Formula	Symmetry	Method	Remark	Result
Na2UTiTe4	P2/m	HSE	-	calculated min. direct gap 0.77 eV
LaZrSb	I4/mmm	r2SCAN+rVV10	-	Fermi-level DOS projected onto La 5d orbitals (per eV per La atom) 0.77; Fermi-level DOS projected onto La 4f orbitals (per eV per La atom) 0.063; Fermi-level DOS projected onto Zr 4d orbitals (per eV per Zr atom) 1.06; Fermi-level DOS projected onto Sb 5s orbitals (per eV per Sb atom) 0.007; Fermi-level DOS projected onto Sb 5p orbitals (per eV per Sb atom) 0.067
CaZnAl<sub>3</sub>	I-4m2	r²SCAN	-	ε<sub>2</sub>^inter(0.5 eV) 14; ε<sub>2</sub>^inter(0.75 eV) 32; ε<sub>2</sub>^inter(1 eV) 34; ε<sub>2</sub>^inter(1.25 eV) 20; ε<sub>2</sub>^inter(1.5 eV) 22; ε<sub>2</sub>^inter(2 eV) 31
CeCu4Al	No. 65	r²SCAN	-	cell volume per atom 15.8 A^3/atom
CaRhPdIn	F-43m	r²SCAN	-	mean atoms-in-molecules (AIM) charge on Ca 1.30 e; mean atoms-in-molecules (AIM) charge on Rh -0.90 e; mean atoms-in-molecules (AIM) charge on Pd -0.76 e; mean atoms-in-molecules (AIM) charge on In 0.35 e
Tl<sub>4</sub>Ru<sub>2</sub>OCl<sub>10</sub>	I4/mmm	r2SCAN+rVV10	-	electron effective mass in the ab plane 16 mₑ; m<sub>e</sub>*[001] 17 mₑ
C<sub>4</sub>H<sub>6</sub>MnN<sub>6</sub>O<sub>3</sub>	P2<sub>1</sub>/c	r2SCAN+rVV10	-	spacing between the uppermost valence band and the next one of like spin 0.00 eV
SrCuH<sub>2</sub>F<sub>8</sub>	P-1	r²SCAN	-	effective electron mass at 5° to the [10−1] direction 11 mₑ
Na<sub>2</sub>Cd<sub>2</sub>PoO<sub>6</sub>	C2/m	r²SCAN	-	formation energy -1.29 eV atom⁻¹
Rb<sub>3</sub>K(CO<sub>3</sub>)<sub>2</sub>	P-3m1	r²SCAN	-	cell volume per atom 17.8 A^3/atom
SrMg<sub>3</sub>	R-3m	r²SCAN	-	density of states at the Fermi level 0.65 per eV per atom
Y<sub>8</sub>GaP<sub>3</sub>Te<sub>4</sub>	R-3m	r2SCAN+rVV10	metallic, and in good metals electrons carry most of the heat	B/G ratio 1.54; compressional wave velocity 4.99 km/s; v<sub>t</sub> 2.94 km/s; average sound speed v<sub>avg</sub> 3.26 km/s; T<sub>Debye</sub> 327 K; minimum lattice thermal conductivity κ<sub>min</sub> 0.69 W m⁻¹ K⁻¹
Fe<sub>2</sub>Pt<sub>8</sub>Ga	C2/m	r²SCAN	-	mean atoms-in-molecules (AIM) charge on Fe 0.97 e; mean atoms-in-molecules (AIM) charge on Pt -0.36 e; mean atoms-in-molecules (AIM) charge on Ga 0.94 e
NaCuSc<sub>2</sub>Cl<sub>8</sub>	P-1	r2SCAN+rVV10	-	in-plane effective electron mass m*<sub>e</sub>,∥ 1.4 mₑ; density of states effective mass for electrons 5.2 mₑ; effective density of states in the conduction band at 300 K 3e+20 per cm³; energy offset of the second conduction band from the first 0.40 eV; hole effective mass 13 mₑ; hole mass m<sub>h</sub> along the layers 14 mₑ
Zr<sub>2</sub>Co<sub>3</sub>Ni<sub>4</sub>	Fmmm	r²SCAN	-	J<sub>s</sub> 0.44 T; P(E<sub>F</sub>) -24 %
Dy<sub>4</sub>Sb<sub>3</sub>	I-43d	r2SCAN+rVV10	-	volume-normalized absorption cross section of a small nanosphere in water (400–700 nm) 15 μm²/μm³; volume-normalized absorption cross section of a small nanosphere in water (700–1350 nm) 9.2 μm²/μm³